DFT results

DFT (r2SCAN) gives F6RuTl(11-20) surface (space group R-3m) (film thickness 3.9 Å) a surface energy per unit area of 0.12 J/m^2. r2SCAN+D3(BJ) gives BSTe (space group P-1) a hole eff. mass (directional harmonic avg.) of 0.307 m_e. hybrid DFT (HSE06) gives Ti substituting for Sn in L12 Ni3Sn (space group Pm-3m) (25% Ti) a density of states within about 0.4 eV of the Fermi energy of 0.330 states/eV per atom. hybrid DFT (HSE06) gives AsNOSi2 (space group P21) a strong-absorption onset (α = 10 μm⁻¹) of 3.885 eV, a reflectance at 589 nm of 16.83 %, a refractive index at 589 nm of 2.391, an absorption index k at 589 nm of 0.000, a refractive index at 193 nm of 2.252 and an absorption index k at 193 nm of 1.410. DFT (r2SCAN) predicts that silicon substituting for carbon (Si_C) in tungsten semicarbide (W2C) (space group Pbcn) (1 in every 8 substituted) has a density of states within about 0.4 eV of the Fermi energy of 0.472 states/eV per atom. hybrid DFT (HSE06) gives MgSSe2Te3Zn5 (space group Pm) a ΔH_f of -0.79 eV per atom. DFT-PBEsol gives the (110) surface of MnFeNi2 (space group Pmmm) (4.0 Å film) (remark: not the ground state; doubtful: the cells may differ in a second way, such as a distortion that only some of them made, so their differences needn't come from the stated change) an average nearest-neighbor distance of 2.361 Å, a vertical distance between the film's topmost and bottommost nuclei of 2.507 Å and a min. internuclear distance of 2.329 Å. hybrid DFT (HSE06) gives the (100) surface of Cd2Zn3SSe4 (space group C2) (18.2 Å film) a CBM depth below vacuum of 4.37 eV. hybrid DFT (HSE06) predicts that lutetium substituting for scandium (Lu_Sc) in AgNi2Sc (space group P4/mmm) (with 25% lutetium) (remark: doubtful: differences from other cells or methods may come from unequal k-meshes, smearings or other settings) has a density of states within about 0.4 eV of the Fermi energy of 0.293 states/eV per atom. MACE-MPA-0 (machine-learned potential) predicts that As4GaIn4Sb(1 0 0) surface (space group I-4m2) (film thickness 6.5 Å) has a surface energy per unit area of 0.47 J/m^2. PET-MAD-S 1.6 (machine-learned potential) gives WCuAl (space group P3112) a lowest zone-center optical phonon frequency (negative if imaginary) of 91.34 1/cm. DFT-PBEsol gives AgAuIn3PtY3 (space group P3) a density of states within about 0.4 eV of the Fermi energy of 0.423 states/eV per atom.